DFT results

* bare monoclinic-phase ZrO<sub>2</sub> (-111) substrate, Br atom (bonded to 2 Zr of the surface) of reacted Br2 (split into Br (on Zr) and Br (on O and Zr)), adsorbed at an areal density of 0.75/nm²: HSE06 ΔSCF on r²SCAN+rVV10 geometries (remark: not checked against measurements; other products may be lower) core-level Br 3d5/2 binding-energy shift (relative to Br bonded to Br in gaseous Br2) -3.98 eV
* bare Pd(111) surface, Br atom (bonded to 3 Pd of the surface) of reacted HBr (split into Br (on Pd) and H (on Pd)), adsorbed at an areal density of 0.95/nm²: r²SCAN ΔSCF on r²SCAN+rVV10 geometries (remark: not checked against measurements; other products may be lower) core-level Br 3d5/2 binding-energy shift (relative to Br bonded to H in gaseous HBr, after adding the adsorbate-free surface's work function) -3.52 eV, initial-state part of the Br 3d5/2 shift (relative to Br bonded to H in gaseous HBr, after adding the adsorbate-free surface's work function) 0.78 eV, final-state (screening) part of the Br 3d5/2 shift (relative to Br bonded to H in gaseous HBr, after adding the adsorbate-free surface's work function) -4.30 eV